compound; system; theory; remark; isotropic hf interaction constant a of ⁶⁹Ga [MHz]; dipolar hyperfine coupling T(⁶⁹Ga) (A∥ = A_iso + 2T) [MHz]
monoclinic gallium sesquioxide; defect pair of Mg incorporated on the Ga sublattice and S incorporated on the O sublattice (MgGa–SO), charge 0, spin 1/2, on the O site with 3 Ga at a mean 1.91 Å and the Ga site with 6 O at a mean 2.00 Å, about C1 symmetry, nucleus: Ga with 4 O at 1.82 to 1.88 Å, 2.89 Å from the atom with the most spin; hybrid DFT (HSE06); "this charge is never the stable one; the isotropic part lacks core polarization"; -36.7; -0.93
alpha-gallium mononitride; defect pair of In incorporated on the Ga sublattice and Mn incorporated on the Ga sublattice (InGa–MnGa), charge +1, spin 3/2, about C1 symmetry, nucleus: Ga with 4 N at 1.93 to 1.97 Å, 3.21 Å from the atom with the most spin; r2SCAN on HSE06 geometries; "the isotropic part lacks core polarization; in a test radical the isotropic part was over 25% off the all-electron value"; 29.3; 2.02
zinc-blende gallium monoarsenide; Na incorporated on the Ga sublattice (NaGa), charge -1, spin 1/2, about C3v symmetry, nucleus: Ga with 4 As at 2.44 to 2.45 Å, 5.84 Å from the atom with the most spin, mean of 3 alike; r2SCAN on HSE06 geometries; "the isotropic part lacks core polarization; in a test radical the isotropic part was over 25% off the all-electron value"; 13.5; 4.47